DFT results

Formula; Symmetry; Functional; Critical tensile strain εc at peak stress [%]; c-axis ideal tensile strength σ_ideal [GPa]
BaCu4O4; P4/nbm; r2SCAN meta-GGA; 7; 4.20